Simulation summary

rev-vdW-DF2 run on Ni(CH3N(CH3)CH2C(CH3)O)(dmap) adsorbed on Si-terminated NiSi2(111), dmap: 1-dimethylamino-2-propoxide finished: net Bader charge on the adsorbate = -1.47 e, work function change on adsorption (one adsorbate per 1.54 nm²) = -1.23 eV, highest harmonic wavenumber of the adsorbate = 3082 cm-1
rev-vdW-DF2 run on CH3CH(CH3)NC(CH3)NC(CH2)CH3 adsorbed on δ-Ni2Si(100) (b < a < c setting) with Ni termination finished: net Bader charge on the adsorbate = -0.77 e, work function change on adsorption (one adsorbate per 1.57 nm²) = -1.00 eV, highest harmonic wavenumber of the adsorbate = 3080 cm-1